DFT results

At the AFQMC level, Ca2SeF2 (P-3m1) shows an E_coh of 4.968 eV per atom.

At the AFQMC level, perovskite CaRbH3 shows an E_coh of 2.434 eV per atom.

At the AFQMC level, GaN shows an E_coh of 4.605 eV per atom. In experiments on it, the cohesive energy is 4.48 eV per atom (wurtzite).

According to AFQMC, Sr3AsP (P3m1) has an E_coh of 3.486 eV per atom.

According to AFQMC, CsRb4H5 (R-3m) has an E_coh of 1.783 eV per atom.

At the AFQMC level, CsISO2 (Cm) shows an E_coh of 2.780 eV per atom.

According to AFQMC, B3 BeSe has an E_coh of 4.084 eV per atom. In experiments on it, the cohesive energy is 725 kJ/mol (heats of formation).

According to AFQMC, GaCsSbH (P3m1) has an E_coh of 2.650 eV per atom.